crystal & symmetry & functional & unit cell dimension a [Å] & unit-cell parameter c [Å] \\
\hline
YGe2NbO8 & No. 82 & GGA-PBEsol & 4.863 & 10.69 \\